{"compound": "association complex formed by TaHF₄ and AlH₃ in the gas phase before they exchange ligands to yield TaH₂F₃ and AlH₂F", "system": "spin multiplicity 1", "method": "ωB97X-D3(BJ)", "Ta-F distance (bond that the reaction breaks) [Å]": 1.87, "Ta-F Mayer bond order (bond that the reaction breaks)": 1.07, "Al-H distance (bond that the reaction breaks) [Å]": 1.72, "Al-H Mayer bond order (bond that the reaction breaks)": 0.43, "Ta-H distance (bond that the reaction forms) [Å]": 1.93, "Ta-H Mayer bond order (bond that the reaction forms)": 0.49}